Computed values

With LAK on r²SCAN geometries, we obtain for an O atom (bonded to 1 In and 2 Ga; 2.16 Å from the defect) at interstitial H (charge +1; as a hydroxyl; nearest metals Ga at 2.3 Å, In at 2.6 Å, Ga at 2.7 Å, In at 2.9 Å and In at 2.9 Å) in amorphous In-Ga oxide (In:Ga = 1:5) (remark: such values missed their lab check; a learned potential made the glass) a ¹⁷O QCC (C_Q) of 4.11 MHz. With HSE06 on r²SCAN geometries, we obtain for an O atom (bonded to 1 Ga and 3 Zn; 3.44 Å from the defect) at interstitial H (charge +1; as a hydroxyl; nearest metals Zn at 2.3 Å, Zn at 2.4 Å, Zn at 2.8 Å, Zn at 2.9 Å and In at 2.9 Å) in amorphous In-Ga-Zn oxide (In:Ga:Zn = 1:3:6) (remark: such values missed their lab check; a learned potential made the glass) a ¹⁷O QCC (C_Q) of -2.24 MHz. Calculations on an O atom (bonded to 3 Ga; 3.62 Å from the defect) at an O vacancy with one H 3.0 Å away (charge -1; as H on metal; the missing O was bonded to 2 Ga and 2 Zn; the metals nearest to the vacant site are Ga at 1.1 Å, Ga at 1.7 Å, Zn at 2.5 Å, Ga at 3.2 Å and Zn at 3.4 Å) in amorphous Ga-Zn mixed oxide with a molar Ga-to-Zn ratio of 2:1 with DFT-r2SCAN (remark: such values missed their lab check; a learned potential made the glass; metals trap two of the electrons; includes a lasting rearrangement of the glass) yield a ¹⁷O QCC (C_Q) of 6.19 MHz and a η (EFG) of 0.09. Calculations on an O atom (bonded to 3 Ga; 3.26 Å from the defect) at an O vacancy holding one H (charge +1; as H on metal; the missing O was bonded to 1 In and 2 Ga; nearest metals Ga at 1.7 Å, In at 2.2 Å, Ga at 2.4 Å, In at 3.2 Å and Ga at 3.6 Å) in amorphous In-Ga mixed oxide with a molar In-to-Ga ratio of 1:2 with LAK on r²SCAN geometries (remark: such values missed their lab check; a learned potential made the glass) yield a ¹⁷O QCC (C_Q) of 3.07 MHz. With LAK on r²SCAN geometries, we obtain for an O atom (bonded to 1 In and 2 Ga; 3.96 Å from the defect) at interstitial H (charge +1; as a hydroxyl; nearest metals Zn at 2.3 Å, In at 2.4 Å, In at 2.6 Å, In at 2.7 Å and In at 3.5 Å) in amorphous In-Ga-Zn oxide (In:Ga:Zn = 3:2:1) (remark: such values missed their lab check; a learned potential made the glass) a ¹⁷O QCC (C_Q) of 4.94 MHz. Calculations on an O atom (bonded to 2 Ga and 1 Zn at 1.82 to 1.99 Å) in a-In–Ga–Zn–O with cation ratio In:Ga:Zn = 1:3:2 (defect-free, melt-quenched sample 6) with r²SCAN with semicore states (remark: such values missed their lab check; a learned potential made the glass) yield a ¹⁷O QCC (C_Q) of -4.53 MHz. Calculations on an O atom (bonded to 1 In and 3 Zn; 3.14 Å from the defect) at interstitial H (charge -1; as H on metal; nearest metals Zn at 1.7 Å, In at 1.9 Å, Zn at 2.5 Å, Ga at 2.9 Å and In at 3.2 Å) in a-In–Ga–Zn–O with cation ratio In:Ga:Zn = 5:1:3 with LAK on r²SCAN geometries (remark: such values missed their lab check; a learned potential made the glass; usually not the lowest form at this charge) yield a ¹⁷O QCC (C_Q) of 2.09 MHz. With LAK on r²SCAN geometries, we obtain for an O atom (bonded to 2 In and 2 Zn; 3.17 Å from the defect) at an O vacancy holding two H (charge 0; as two H on metals; the missing O was bonded to 4 In; nearest metals In at 1.7 Å, In at 2.4 Å, In at 2.4 Å, In at 2.8 Å and Zn at 3.7 Å) in amorphous In-Zn mixed oxide with a molar In-to-Zn ratio of 2:1 (remark: such values missed their lab check; a learned potential made the glass; includes a lasting rearrangement of the glass) a ¹⁷O QCC (C_Q) of 1.84 MHz. Calculations on an O atom (bonded to 3 In at 2.07 to 2.09 Å) in amorphous In-Ga oxide (In:Ga = 1:1) (defect-free, quenched sample 8) with LAK on r²SCAN geometries (remark: such values missed their lab check; a learned potential made the glass) yield a ¹⁷O QCC (C_Q) of 4.81 MHz. Calculations on an O atom (bonded to 3 In and 1 Zn; 2.82 Å from the defect) at an O vacancy (charge 0; the missing O was bonded to 2 In and 2 Zn; nearest metals In at 1.6 Å, In at 1.8 Å, Zn at 2.3 Å, Zn at 2.5 Å and Zn at 3.2 Å) in a-In–Ga–Zn–O with cation ratio In:Ga:Zn = 3:1:1 with DFT-r2SCAN (remark: such values missed their lab check; a learned potential made the glass; includes a lasting rearrangement of the glass) yield a ¹⁷O QCC (C_Q) of -3.02 MHz and a η (EFG) of 0.71. With DFT-r2SCAN, we obtain for an O atom (bonded to 4 In; 4.00 Å from the defect) at an O vacancy holding one H (charge +1; as H on metal; the missing O was bonded to 1 In, 2 Ga and 1 Zn; nearest metals Ga at 1.8 Å, Zn at 1.8 Å, In at 2.2 Å, Ga at 2.9 Å and In at 3.7 Å) in amorphous In-Ga-Zn oxide (In:Ga:Zn = 2:1:1) (remark: such values missed their lab check; a learned potential made the glass) a ¹⁷O QCC (C_Q) of -2.12 MHz and a η (EFG) of 0.38. With DFT-r2SCAN, we obtain for an O atom (bonded to 1 In and 2 Ga; 2.78 Å from the defect) at an O vacancy with one H 2.2 Å away (charge -1; as H on metal; the missing O was bonded to 1 In, 1 Ga and 2 Zn; the metals nearest to the vacant site are Ga at 1.7 Å, Zn at 1.8 Å, Zn at 2.3 Å, In at 2.4 Å and Zn at 2.9 Å) in non-crystalline InGaZnO$_{4}$ formed by cooling at 3 kelvin per picosecond (remark: such values missed their lab check; a learned potential made the glass; metals trap two of the electrons, and in HSE06 such forms are almost never as stable as charge +1) a ¹⁷O QCC (C_Q) of 4.24 MHz and a η (EFG) of 0.25. With LAK on r²SCAN geometries, we obtain for an O atom (bonded to 2 Ga and 1 Zn; 3.11 Å from the defect) at an O vacancy holding one H (charge +1; as H on metal; the missing O was bonded to 1 Ga and 2 Zn; nearest metals Zn at 2.0 Å, Ga at 2.1 Å, Zn at 2.3 Å, Ga at 2.9 Å and Ga at 3.2 Å) in amorphous Ga-Zn mixed oxide with a molar Ga-to-Zn ratio of 1:1 (remark: such values missed their lab check; a learned potential made the glass; the sign means little, as η is near 1) a ¹⁷O QCC (C_Q) of -3.58 MHz. Calculations on an O atom (bonded to 2 In and 1 Ga; 3.32 Å from the defect) at an O vacancy (charge 0; the missing O was bonded to 1 In, 1 Ga and 2 Zn; nearest metals Ga at 1.3 Å, Zn at 1.8 Å, Zn at 1.9 Å, In at 2.4 Å and In at 3.3 Å) in a-In–Ga–Zn–O with cation ratio In:Ga:Zn = 2:3:1 with DFT-r2SCAN (remark: such values missed their lab check; a learned potential made the glass) yield a ¹⁷O QCC (C_Q) of 5.70 MHz and a η (EFG) of 0.64. Calculations on an O atom (bonded to 1 In, 2 Ga and 1 Zn; to 1 In and 2 Ga without the defect; 2.65 Å from the defect) at an O vacancy with one H 2.6 Å away (charge -1; as H on metal; the missing O was bonded to 1 In and 2 Ga; the metals nearest to the vacant site are Ga at 1.4 Å, In at 1.9 Å, Ga at 2.1 Å, Zn at 3.1 Å and Ga at 3.4 Å) in amorphous In-Ga-Zn oxide (In:Ga:Zn = 1:4:1) with LAK on r²SCAN geometries (remark: such values missed their lab check; a learned potential made the glass; metals trap two of the electrons, and in HSE06 such forms are almost never as stable as charge +1) yield a ¹⁷O QCC (C_Q) of -1.62 MHz. Calculations on an O atom (neighbours Ga at 1.86 Å (which has 4 O), In at 2.05 Å (4 O), In at 2.37 Å (6 O); 2.42 Å from the defect) at an O vacancy (charge 0; the missing O was bonded to 2 In and 1 Ga; nearest metals In at 1.6 Å, Ga at 1.6 Å, In at 2.3 Å, In at 3.2 Å and Ga at 3.5 Å) in amorphous In-Ga mixed oxide with a molar In-to-Ga ratio of 3:1 with HSE06 on r²SCAN geometries (remark: such values missed their lab check; a learned potential made the glass) yield a ¹⁷O QCC (C_Q) of 5.55 MHz and a η (EFG) of 0.33.